second transition state in the aqueous cleavage of the Sn-O bond of Sn(OH)3-OZn(OH)(H2O)2 (a cluster model of an oxide of In, Ga, Zn or Sn, such as IGZO or ITO) by H3PO4, 3 further explicit waters, etchant at 1 mol/L, a path on which the metal first binds the new group; at this point: H transfer by B3LYP-D4/C-PCM -> tin–oxygen separation along the bond to the leaving group 2.313 angstrom, magnitude of the unstable-mode frequency 415 cm-1